{"formula": "GB diffusion of Ru in the Σ5 (310)[001] symmetric tilt GB of fcc Cu", "xc": "r2SCAN", "remark": "this method missed its lab check", "energy of the substitutional Ru above the most stable state of Ru there [eV]": 0.00, "energy of the pair of substitutional Ru and a vacancy on Cu sites above the most stable state of Ru there [eV]": 0.70, "energy of the Ru interstitial or interstitialcy above the most stable state of Ru there [eV]": 0.32}